CdI (space group P-3m1) by r2SCAN+rVV10 → volume 37 Å³/atom
ordered Sr₀.₅Ca₀.₅TcO₃ (space group Pmn2₁, No. 31) by r2SCAN → magnetic moment 0.0 μB/atom